With RPBE, we obtain for the Ta-terminated rock-salt TaN(111) / L12 Al3Sc(111) junction (written bottom/top, 13:4 surface unit cells matched, mismatch strain up to 1.6%, each crystal twisted by 14° from the previous one (close-packed rows)) (remark: the same calculation in r2SCAN missed its lab check; an idealized interface) a work of adhesion (between the lower TaN and the upper Al3Sc) of 3.03 J/m².
With r2SCAN, we obtain for the MnP-type NiSi(010) / 4 atomic planes of hcp Ru(0001) / MnP-type NiSi(010) junction (stack listed bottom to top, 3:13:3 surface unit cells, maximum strain 2.8%, twist between close-packed rows of successive crystals 3° then 3°) (remark: this method missed its lab check; an idealized interface; a lower structure may exist) a work of adhesion (between the Ru and the upper NiSi) of 4.18 J/m².
With PBEsol, we obtain for the N-terminated rock-salt TiN(111) / MnP-type NiSi(010) junction (written bottom/top, 15:4 surface unit cells matched, mismatch strain up to 3%, each crystal twisted by 6° from the previous one (close-packed rows)) (remark: the same calculation in r2SCAN missed its lab check; an idealized interface) a work of adhesion (between the lower TiN and the upper NiSi) of 2.88 J/m².
Calculations on the rock-salt TiC(001) / bcc Mo(110) junction (written bottom/top, 5:7 surface unit cells matched, mismatch strain up to 1.5%, each crystal twisted by 9° from the previous one (close-packed rows)) with PBEsol (remark: the same calculation in r2SCAN missed its lab check; an idealized interface) yield a work of adhesion (between the lower TiC and the upper Mo) of 3.77 J/m².
With PBEsol, we obtain for the fcc Al(111)/CsCl-type IrAl(110) interface (bottom → top, 13:7 surface cells, ε_max = 1.1%, close-packed rows ∥) (remark: the same calculation in r2SCAN missed its lab check; an idealized interface) a work of adhesion (between the lower Al and the upper IrAl) of 2.97 J/m².
With PBEsol, we obtain for the fcc Ir(111) / 4 atomic planes of fcc Rh(111) / fcc Ir(111) junction (lowest layer first, largest strain 0.8%, close-packed atomic rows parallel, two aligned leads) (remark: the same calculation in r2SCAN missed its lab check; an idealized interface) a work of adhesion (between the Rh and the upper Ir) of 5.22 J/m².
Calculations on the Si-terminated fluorite CoSi2(111) / C11b WSi2(110) junction (bottom → top, 4:3 surface cells, ε_max = 2.3%, close-packed rows ∥) with PBEsol (remark: the same calculation in r2SCAN missed its lab check; an idealized interface) yield a work of adhesion (between the lower CoSi2 and the upper WSi2) of 2.72 J/m².
Calculations on the coincidence interface of W(110) with N-terminated TiN(111) (surface cell ratio 14:13, misorientation 0.8°, ε1 = 0.8% and ε2 = -2.2% in TiN) with PBEsol (remark: the same calculation in r2SCAN missed its lab check; an idealized interface) yield a work of adhesion of 5.53 J/m² and a work of separation (each face keeping its interfacial atoms) of 5.85 J/m².